Calculated properties

At the r2SCAN+rVV10 level, 1T-NbS2 (P-3m1) shows an absolute value of the nuclear quadrupole coupling constant of sulfur of 2.34 MHz and a highest pure quadrupole resonance frequency of sulfur of 1.17 MHz. According to r2SCAN meta-GGA, Cs2NaRhH6 (P-3m1) has an absolute value of the nuclear quadrupole coupling constant of sodium of 8.98 MHz, a highest pure quadrupole resonance frequency of sodium of 4.49 MHz, an EFG tensor eigenvalue V_zz for Rh of 2.32 ×10²¹ V/m², a η_Q(Rh) of 0.00, an EFG tensor eigenvalue V_zz for H of 0.97 ×10²¹ V/m² and a η_Q(H) of 0.12. At the r2SCAN meta-GGA level, MgPd3In3 (R-3m) shows an absolute value of the nuclear quadrupole coupling constant of palladium of 36.9 MHz, a highest pure quadrupole resonance frequency of palladium of 11.1 MHz, an EFG tensor eigenvalue V_zz for In of 13.4 ×10²¹ V/m², a η_Q(In) of 0.44, an absolute value of the nuclear quadrupole coupling constant of indium of 249 MHz and a highest pure quadrupole resonance frequency of indium of 40.9 MHz. According to r2SCAN meta-GGA, HfZrSi (Fmmm) has an absolute value of the nuclear quadrupole coupling constant of zirconium of 17.8 MHz, a highest pure quadrupole resonance frequency of zirconium of 5.31 MHz, an EFG tensor eigenvalue V_zz for Si of 4.53 ×10²¹ V/m² and a η_Q(Si) of 0.03. According to r2SCAN meta-GGA, BaNiNp2S4 (Cmcm) has an absolute value of the nuclear quadrupole coupling constant of nickel of 9.19 MHz and a highest pure quadrupole resonance frequency of nickel of 4.60 MHz. According to r2SCAN meta-GGA, CrNiPd3 (C2/c) has an absolute value of the nuclear quadrupole coupling constant of nickel of 4.43 MHz and a highest pure quadrupole resonance frequency of nickel of 2.29 MHz. According to r2SCAN meta-GGA, CoInMn2 (Imm2) has an absolute value of the nuclear quadrupole coupling constant of indium of 72.9 MHz and a highest pure quadrupole resonance frequency of indium of 11.6 MHz. At the r2SCAN+rVV10 level, GeTe6Ti (C2/m) shows an absolute value of the nuclear quadrupole coupling constant of germanium of 52.5 MHz and a highest pure quadrupole resonance frequency of germanium of 8.74 MHz. At the r2SCAN meta-GGA level, CFe2GeY (Cmcm) shows an absolute value of the nuclear quadrupole coupling constant of germanium of 22.3 MHz, a highest pure quadrupole resonance frequency of germanium of 3.49 MHz, an EFG tensor eigenvalue V_zz for C of -2.37 ×10²¹ V/m² and a η_Q(C) of 0.23. According to r2SCAN+rVV10, Bi2CsLiSe4 (Cmcm) has an absolute value of the nuclear quadrupole coupling constant of lithium of 0.091 MHz, a highest pure quadrupole resonance frequency of lithium of 0.047 MHz, an EFG tensor eigenvalue V_zz for Bi of 2.87 ×10²¹ V/m², a η_Q(Bi) of 0.33, an absolute value of the nuclear quadrupole coupling constant of bismuth of 29.2 MHz and a highest pure quadrupole resonance frequency of bismuth of 4.83 MHz. At the r2SCAN meta-GGA level, Cu2PdSc8 (C2/m) shows an absolute value of the nuclear quadrupole coupling constant of copper of 21.7 MHz and a highest pure quadrupole resonance frequency of copper of 11.3 MHz. At the r2SCAN meta-GGA level, BiCsF6K (P-31c) shows an absolute value of the nuclear quadrupole coupling constant of potassium of 2.58 MHz, a highest pure quadrupole resonance frequency of potassium of 1.29 MHz, an EFG tensor eigenvalue V_zz for Bi of 6.31 ×10²¹ V/m², a η_Q(Bi) of 0.00, an absolute value of the nuclear quadrupole coupling constant of bismuth of 64.3 MHz and a highest pure quadrupole resonance frequency of bismuth of 10.7 MHz.